Calculated properties

| Formula | Case | Method | Remark | Result |
|---|---|---|---|---|
| Mg-doped wurtzite ZnO with Mg on 50% of cation sites | (0001) film, -1% biaxial strain, one Zn₂₄Mg₂₄O₄₈ SQS, lowest-barrier unconstrained switching path found, 48 f.u. | PBEsol | not checked against measurements | ferroelectric switching barrier 55.8 meV per formula unit |
| polar orthorhombic (Pca21) HfO₂ with Sr on 3.12% of the cation sites and compensating vacancies on 1.56% of the O sites | (001) film with εxx = εyy = +1% in the film plane, one Hf₃₁SrO₆₃ SQS supercell, homogeneous reversal, former spacer layers carrying the polarization afterwards and former polar layers acting as spacers | LDA | not checked against measurements | ferroelectric switching barrier 41.4 meV per formula unit; energy difference between the reversed and initial states at fixed dopant positions 19.7 meV per formula unit; switched charge density along c divided by two (Ps) 49.7 μC/cm² |
| Pca2₁ ZrO₂ with 3.12% Ce on the cation sites | fully relaxed, one Zr₃₁CeO₆₄ SQS, uniform shift-across (SA) switching path through Pbcm, O passing through the cation planes | LDA | not checked against measurements | ferroelectric switching barrier 130.8 meV per formula unit; energy difference between the reversed and initial states at fixed dopant positions -0.1 meV per formula unit; switched charge density along c divided by two (Ps) 67.1 μC/cm² |
| Be-doped wurtzite ZnO with Be on 41.7% of cation sites | stress-free, one Zn₂₈Be₂₀O₄₈ SQS, homogeneous ferroelectric reversal along the path through the layered-hexagonal nonpolar reference | LDA | not checked against measurements | ferroelectric switching barrier 240.3 meV per formula unit; energy difference between the reversed and initial states at fixed dopant positions 1.0 meV per formula unit; switched charge density along c divided by two (Ps) 102.5 μC/cm² |